Computed values

Ca3N2 (C2/m)
functional: DD-r2SCANH
computed widest band gap in the vicinity of the Fermi level: 2.919 eV
computed HOMO-LUMO gap: 2.919 eV
experimental value: Ca3N2 (α, anti-bixbyite, Ia-3): band gap = 1.55 eV

LaO6Y3 (R3)
functional: HISS
computed widest band gap in the vicinity of the Fermi level: 6.576 eV
computed HOMO-LUMO gap: 6.576 eV

Cd2HgMgS4 (P3m1), V_Mg^0, 32-atom cell
functional: ωB97X
remark: doubtful: the moment doesn't fit the electron count, so bands are partly filled on this k-mesh
computed widest band gap in the vicinity of the Fermi level: 1.392 eV
computed HOMO-LUMO gap: 0.000 eV
total spin magnetic moment of the cell: 1 μB
maximum site-projected spin moment: 0.328 μB

Cd2SSe (Pm)
functional: HSE06 hybrid DFT
computed widest band gap in the vicinity of the Fermi level: 1.640 eV
computed HOMO-LUMO gap: 1.640 eV

CoGeLiZr (F-43m)
functional: r2SCANh
computed widest band gap in the vicinity of the Fermi level: 1.796 eV
computed HOMO-LUMO gap: 1.796 eV

CdCl5Cs3 (I4/mcm), Ga_Cd, 1 in 4
functional: RS-DDH
computed widest band gap in the vicinity of the Fermi level: 3.023 eV
computed HOMO-LUMO gap: 2.880 eV
total spin magnetic moment of the cell: 1 μB
maximum site-projected spin moment: 0.336 μB

3R-CuLaO2
functional: DD-RSH-CAM
computed widest band gap in the vicinity of the Fermi level: 4.778 eV
computed HOMO-LUMO gap: 4.778 eV

double perovskite AlNbO6Sr2, Se_Al, 1 in 4
functional: HSE06 hybrid DFT
computed widest band gap in the vicinity of the Fermi level: 3.203 eV
computed HOMO-LUMO gap: 0.000 eV
maximum site-projected spin moment: 0.215 μB

CdMgTe4Zn2 (R3m), V_Te^0 (next to 3 Mg and 1 Zn), 32-atom cell
functional: GW (G₀W₀@r2SCAN)
computed widest band gap in the vicinity of the Fermi level: 1.555 eV
computed HOMO-LUMO gap: 1.555 eV

Al3As3Ga4P4 (Imm2)
functional: HSE06 hybrid DFT
computed widest band gap in the vicinity of the Fermi level: 1.841 eV
computed HOMO-LUMO gap: 1.841 eV

YSc2In3N6 (Pmmm)
functional: HSE06 hybrid DFT
computed widest band gap in the vicinity of the Fermi level: 1.202 eV
computed HOMO-LUMO gap: 1.202 eV

O11SrTa4 (P6322)
functional: DSH
computed widest band gap in the vicinity of the Fermi level: 6.162 eV
computed HOMO-LUMO gap: 6.162 eV

Br6Ge2Pb (R-3m), Li_i^0, 36-atom cell
functional: HSE06 hybrid DFT
remark: doubtful: the cells may differ in a second way, such as a distortion that only some of them made, so their differences needn't come from the stated change
computed widest band gap in the vicinity of the Fermi level: 2.851 eV

S3SeZn4 (P63mc), Sb_Se, 1 in 6
functional: vdW-DF3-opt2
computed widest band gap in the vicinity of the Fermi level: 0.575 eV
computed HOMO-LUMO gap: 0.000 eV

As2O8SrZr (C2/m), Sb_As, 1 in 6
functional: r2SCAN+D3(BJ)
computed widest band gap in the vicinity of the Fermi level: 4.012 eV
computed HOMO-LUMO gap: 4.012 eV

AlInSe2 (Cc), V_Al^0, 32-atom cell
functional: HSE06 hybrid DFT
computed widest band gap in the vicinity of the Fermi level: 1.101 eV
computed HOMO-LUMO gap: 0.000 eV

In2N4ScY (C2/m), Sc_In^0 (site 2 of 2), 32-atom cell
functional: HSE06 hybrid DFT
computed widest band gap in the vicinity of the Fermi level: 2.196 eV
computed HOMO-LUMO gap: 2.196 eV

AsGa4P3 (Cc), Ga_P^0 (site 1 of 3), 32-atom cell
functional: HSE06 hybrid DFT
computed widest band gap in the vicinity of the Fermi level: 0.545 eV
computed HOMO-LUMO gap: 0.000 eV
experimental value: GaP0.75As0.25 (alloy, F-43m): band gap = 2.12 eV (300 K, indirect, single-crystal epitaxial film, optical measurement)

GeF2 (P212121)
functional: HSE06 hybrid DFT
computed widest band gap in the vicinity of the Fermi level: 5.182 eV
computed HOMO-LUMO gap: 5.182 eV

O3SnZn (Pnc2), V_O^0 (site 4 of 4), 40-atom cell
functional: DD-r2SCANH
computed widest band gap in the vicinity of the Fermi level: 3.111 eV
computed HOMO-LUMO gap: 3.111 eV
experimental value: O3SnZn (phase not stated): band gap = 3.5 eV (1e+20 carriers per cm³)

AsS2Te (P1), I_S (site 1 of 4), 6.25% I
functional: r2SCAN+rVV10
computed widest band gap in the vicinity of the Fermi level: 0.617 eV
computed HOMO-LUMO gap: 0.000 eV

InSiTe3 (P-31m), Re substituting for Si, 25% Re
functional: HSE06 hybrid DFT
computed widest band gap in the vicinity of the Fermi level: 0.234 eV
computed HOMO-LUMO gap: 0.000 eV

Cu3NbS2Te2 (Cmm2), Se_S, 1 in 8
functional: r2SCANh
computed widest band gap in the vicinity of the Fermi level: 1.728 eV
computed HOMO-LUMO gap: 1.728 eV

GeIn2MgN4 (I-42m), Zn_Mg, 1 in 4
functional: DD-r2SCANH
computed widest band gap in the vicinity of the Fermi level: 2.209 eV
computed HOMO-LUMO gap: 2.209 eV